DFT results

Q: What does DFT-r2SCAN give for amorphous Ta52Au38Si10 (remark: a learned potential made the glass)?
A: The density is 16.05 g/cm³, the mean coordination is 11.9, the mean bond length is 2.900 Å and the formation energy is -0.0200 eV/atom.

Q: What does r2SCAN+rVV10 give for amorphous Si0.78Mg0.22O1.407N0.248 (remark: a learned potential made the glass)?
A: The density is 2.640 g/cm³, the Young's modulus is 101 GPa, the mean coordination of the cations is 4.16, the mean bond length is 1.748 Å and the formation energy is -2.63 eV/atom.

Q: What does r2SCAN+rVV10 give for amorphous Ga20Ge16Se14S50 (at.%) (remark: a learned potential made the glass)?
A: The density is 3.398 g/cm³, the Young's modulus is 27.3 GPa, the mean coordination is 2.90, the mean bond length is 2.295 Å and the formation energy is -0.442 eV/atom.

Q: What does r2SCAN+rVV10 give for amorphous Ga78Zn22 oxide (remark: a learned potential made the glass)?
A: The density is 5.202 g/cm³, the Young's modulus is 106 GPa, the mean coordination of the cations is 4.45, the mean bond length is 1.905 Å and the formation energy is -1.92 eV/atom.

Q: What does DFT-r2SCAN give for amorphous Fe75Co5B10P10 (at.%) (remark: a learned potential made the glass)?
A: The density is 7.282 g/cm³, the mean coordination is 12.2, the mean bond length is 2.516 Å and the formation energy is -0.0398 eV/atom.

Q: What does a learned potential give for amorphous Ge22As19S29.5Se29.5?
A: The density is 3.512 g/cm³, the number density is 33.58 atoms/nm³ and the mean coordination is 2.641.

Q: What does r2SCAN+rVV10 give for amorphous Si0.7Y0.3O0.758N0.728 (remark: a learned potential made the glass)?
A: The density is 3.606 g/cm³, the Young's modulus is 135 GPa, the mean coordination of the cations is 4.67, the mean bond length is 1.962 Å and the formation energy is -2.27 eV/atom.

Q: What does DFT-r2SCAN give for amorphous W55Ir40Pt5 (at.%) (remark: a learned potential made the glass)?
A: The density is 19.81 g/cm³, the mean coordination is 12.0, the mean bond length is 2.795 Å and the formation energy is 0.0761 eV/atom.